Calculated properties

When near-interface V_N, Si$_{3}$N$_{4}$ on the polar faces of Al$_{0.25}$Ga$_{0.75}$N (amorphous Si$_{3}$N$_{4}$ on Al$_{0.25}$Ga$_{0.75}$N(000$\bar{1}$) (N face), interface no. 2, 4.0 Å from the interface into the Si$_{3}$N$_{4}$, site with 3 Si nearest neighbours) is calculated with HISS (remark: one site in one model; the defect moves or rebonds away from this site; the same calculation in HSE06 missed its lab check), the (+1/-1) charge transition level above the VBM of Al$_{0.25}$Ga$_{0.75}$N is 3.76 eV. We ran HSE06-D3(BJ)//r²SCAN+rVV10 on the reaction O-H* + O-HfCl3* → (O)2HfCl2* + HCl (later ligand exchange; following O-H* + HfCl4 → O-HfCl3* + HCl; the grafted Hf is bonded to two O and one OH of the surface) on hydroxylated monoclinic HfO$_{2}$($\bar{1}$11) with 2.3 terminal and 2.3 bridging OH/nm² (surface supercell of 1.31 nm²) (remark: not checked against measurements) and found that its reaction energy to the separated products is 2.14 eV, its reaction energy to the adsorbed products, before desorption is 1.60 eV and its energy required to desorb the gaseous product is 0.54 eV. We ran RPBE at r²SCAN's lattice on the Al–Si complex (Al$_{Ga}$–Si$_{Ga}$) in monoclinic InGaZnO$_{4}$ in P2/m (Ga and Zn ordered in rows, charge +1, C1 but nearly Cs symmetry, local vibrational mode: the 3rd highest of 6) (remark: its lab check passed, but had no case like this) and found that its harmonic vibrational wavenumber is 800 cm⁻¹. When S incorporated on the F sublattice in rhombohedral AlF$_{3}$ is calculated with DFT (r2SCAN) (remark: this charge state isn't settled), the S site-projected magnetic moment inside the PAW augmentation sphere, defect charge +4 is 0.51 μ_B, the S site-projected magnetic moment inside the PAW augmentation sphere, defect charge +2 is 0.53 μ_B and the S site-projected magnetic moment inside the PAW augmentation sphere, defect charge 0 is 0.56 μ_B. When polar Pca2₁ ZrO$_{2}$ containing In on 12.5% of cation sites together with compensating O-site vacancies on 3.12% of O sites (stress-free, single Zr$_{28}$In$_{4}$O$_{62}$ special quasirandom structure, collective polarization reversal through the nonpolar tetragonal intermediate) is calculated with HSE06 on r²SCAN+rVV10 geometries (remark: not checked against measurements), the transition-state energy for polarization switching, relative to the initial polar state is 29.4 meV per formula unit. We ran r²SCAN-D4//PBE0-D3(BJ) on the gas-phase reaction Rh(iPr-amd)(C2H4)2 + H2 → RhH(C2H4)2 + HiPr-amd (iPr-amd: N,N'-diisopropylacetamidinato) (remark: not checked against measurements; the saddle lies below the separated products; oxidative addition wasn't searched) and found that its ΔH‡ (298 K), one step, relative to separated reactants is 59.5 kJ mol⁻¹. We ran ωB97M-V//ωB97X-D3(BJ) on gaseous GeH2 (name: germylene) (remark: not checked against measurements) and found that its IE_ad (cation made up of loosely associated fragments) is 8.74 eV, its electron affinity at the fixed neutral geometry is 0.97 eV, its AEA is 1.01 eV and its VDE (anion) is 1.00 eV. When the gas-phase reaction SiF3(acac) → SiF2(acac) + F (acac: acetylacetonato) is calculated with a collision-limit estimate on ωB97M-V//PBE0-D3(BJ) (remark: not checked against measurements), the upper bound on log10(k∞/s⁻¹) at 200 °C is -37.3, the upper bound on log10(k∞/s⁻¹) at 300 °C is -27.8 and the upper bound on log10(k∞/s⁻¹) at 400 °C is -21.1. We ran DFT (r2SCAN) on rhombohedral InGaZnO$_{4}$ (R3m) with Ti substituting for 11.1% of the Ga (1.4×10²¹ dopants per cm³) (Ga and Zn ordered into separate layers, periodic impurities in the neutral charge state, lattice vectors from r2SCAN before doping, SOC off) (remark: not checked against measurements) and found that its Fermi level position above the conduction band edge of the undoped host in the rigid-band approximation (RBA) at the same electron count is 1.338 eV and its rigid-band density of states at the Fermi level of the undoped host at the same electron concentration is 2.1e+21 per eV per cm³. We ran rev-vdW-DF2//r²SCAN+rVV10 on the etch step SF6(g) → F (on 1 Zr) + F (on 2 Zr) + SF4 (on 1 Zr), where the SF4 is held only through its F, with no bond from its S to the surface (SF6 breaking its S-F bond) on bare monoclinic ZrO2(-111) (1.33 nm² cell) (remark: not checked against measurements; the path was followed in a higher electronic state) and found that its reaction energy with the separated reactants as the zero of energy is -0.21 eV. We ran DLPNO-CCSD(T)/CBS//B3LYP-D4 plus ωB97M-V/SMD solvation on the aqueous reaction H2O2 + Zn(OH)(OZn(OH)(H2O)2)(H2O)2 → Zn(OH)(OOH)(H2O)2 + Zn(OH)2(H2O)2 (undissociated molecules at 1 mol/L in pure water, no explicit solvent) (remark: checked against only a few measurements) and found that its ΔG of reaction (25 °C) is 48.3 kJ mol⁻¹. When Ge incorporated on the N sublattice in wurtzite GaN in P6$_{3}$mc (charge +1, spin 1, about C3v symmetry, nucleus: Ga with 4 N at 1.92 to 1.96 Å, 4.98 Å from the atom with the most spin, mean of 6 alike) is calculated with r²SCAN on HSE06 geometries, the ⁶⁹Ga quadrupole coupling constant is -8.66 MHz and the ∫(ρ↑ − ρ↓) dV over the atom's Voronoi cell is 0.008 electrons. We ran DFT (r2SCAN) on molecular O$_{2}$ trapped interstitially in an amorphous In/Ga/Zn oxide, In:Ga:Zn = 3:1:2 (mean of sites neighboring voids, ε$_{F}$ at the CBM, chemical potential set by O$_{2}$ gas) (remark: a learned potential made the glass; not checked against measurements, and a related check on crystals missed; without dispersion) and found that its formation energy in charge state 0 is 0.81 eV, its formation energy in charge state -1 is 0.41 eV and its formation energy in charge state -2 is 0.29 eV. When the chlorine-on-oxygen substitutional defect in amorphous indium-gallium-zinc oxide (In:Ga:Zn molar ratio of 1:3:2) (on a threefold O site with Ga (1.84, 1.85 Å) and Zn (1.99 Å) neighbors in the defect-free host, Fermi energy at the conduction band edge, with respect to ½Cl$_{2}$ and ½O$_{2}$) is calculated with HISS (remark: a learned potential made the glass; not checked against measurements; one site in one model), the formation energy in charge state +1 is 3.10 eV. We ran r²SCAN-D4//PBE0-D3(BJ) on the gas-phase reaction VO(NEt2)3 → VO(NEt2)2 + NEt2 (remark: not checked against measurements) and found that its BDE at 298 K is 286.6 kJ mol⁻¹. We ran r²SCAN+rVV10//rev-vdW-DF2 on the reaction Mo(C6H6)* + O* → Mo* + cyclo[CH(O)CHCHCHCHCH]* on Mo(110) (remark: the same calculation in rev-vdW-DF2 missed its lab check; only an estimate, as no saddle converged) and found that its E$_{TS}$ − E$_{IS}$, with the reactants adsorbed separately as the initial state is 2.01 eV.